{"formula": "hexagonal magnesium diboride", "xc": "r²SCAN", "elastic compliance sum S11 + S12 at 0 K [1/TPa]": 2.08, "S13 at 0 K [1/TPa]": -0.23, "S33 at 0 K [1/TPa]": 3.71}
{"formula": "trigonal barium tetragermanate (BaGe4O9)", "sg": "P321", "xc": "r²SCAN", "elastic compliance sum S11 + S12 at 0 K [1/TPa]": 5.67, "S13 at 0 K [1/TPa]": -1.99, "S33 at 0 K [1/TPa]": 6.92}
{"formula": "δ1-molybdenum mononitride", "xc": "r²SCAN", "elastic compliance sum S11 + S12 at 0 K [1/TPa]": 1.53, "S13 at 0 K [1/TPa]": -0.48, "S33 at 0 K [1/TPa]": 1.66}
{"formula": "orthorhombic NiMgGe", "sg": "Pnma", "xc": "r²SCAN", "S11 at 0 K [1/TPa]": 7.21, "S22 at 0 K [1/TPa]": 6.08, "S33 at 0 K [1/TPa]": 8.11, "S12 at 0 K [1/TPa]": -0.13, "S13 at 0 K [1/TPa]": -2.88, "S23 at 0 K [1/TPa]": -2.83}
{"formula": "orthorhombic TiGd2O5", "xc": "r²SCAN", "S11 at 0 K [1/TPa]": 7.00, "S22 at 0 K [1/TPa]": 5.81, "S33 at 0 K [1/TPa]": 6.86, "S12 at 0 K [1/TPa]": -1.42, "S13 at 0 K [1/TPa]": -2.40, "S23 at 0 K [1/TPa]": -2.38}
{"formula": "rhombohedral GaSc3O6", "sg": "R-3", "xc": "r²SCAN", "elastic compliance sum S11 + S12 at 0 K [1/TPa]": 3.50, "S13 at 0 K [1/TPa]": -1.86, "S33 at 0 K [1/TPa]": 5.85}
{"formula": "4H-germanium", "xc": "r²SCAN", "elastic compliance sum S11 + S12 at 0 K [1/TPa]": 5.62, "S13 at 0 K [1/TPa]": -0.80, "S33 at 0 K [1/TPa]": 6.33}
{"formula": "SrCaSn", "sg": "Pnma", "xc": "r²SCAN", "S11 at 0 K [1/TPa]": 21.5, "S22 at 0 K [1/TPa]": 21.2, "S33 at 0 K [1/TPa]": 23.2, "S12 at 0 K [1/TPa]": -4.75, "S13 at 0 K [1/TPa]": -3.54, "S23 at 0 K [1/TPa]": -8.82}